Calculated properties

tetragonal Nb₂Ni₂Ru (space group P4/mbm) was studied in r2SCAN, where its magnitude of the Ni quadrupole coupling constant equals 30.1 MHz, its position of the highest-frequency peak in the nickel NQR spectrum equals 15.9 MHz, its ruthenium electric field gradient (V_zz) equals 4.96 ×10²¹ V/m², its η_Q(Ru) equals 0.00, its magnitude of the Ru quadrupole coupling constant equals 55.2 MHz and its position of the highest-frequency peak in the ruthenium NQR spectrum equals 16.6 MHz.

orthorhombic Pt₃Au₂Ga₈ (space group Cmmm) was studied in r2SCAN, where its Re(ε) at 633 nm equals -8.6 and its ε_2 at 633 nm equals 23.